* PNF2 in Cmc21, As-for-P substitution (As_P), 1 in 8: r2SCAN+D4 calculated largest gap near E_F 5.281 eV, calculated HOMO-LUMO energy gap ΔE_HL 5.281 eV
* ZnCdS2 in Pmc21: GW (G0W0@PBEsol) calculated electronic band gap 2.45 eV
* Ti2MgCaO6 in R3: DFT-HSE06 lattice parameter along the a axis 5.168 Å, cell length c 14.31 Å
* (110)-oriented Au2PtMg3 surface in P4/mmm, 4.5 Å film: DFT-r2SCAN ⟨d_NN⟩ 2.726 Å, extent of the slab's atomic coordinates along the surface normal 2.549 Å, minimum distance between any two atoms 2.681 Å
* CrMgP2O7 in C2: WC maximum local spin moment 3.746 μB
* CdZnCu4Si2S4Se4 in P1: PET-MAD-S 1.6+D3(BJ) (machine-learned potential) atomic volume 19.7 A^3/atom
* AlSr in Cmcm, neutral O at an interstitial site (O_i), 32-atom cell: r2SCAN+D3(BJ)-ATM N(E) within ~0.4 eV of E_F 0.628 states/eV per atom
* Hf2Zr2Ni3As8 in P-4m2, Pb substituting for As (site 4 of 4), 12.5% Pb: DFT-r2SCAN N(E) within ~0.4 eV of E_F 0.485 states/eV per atom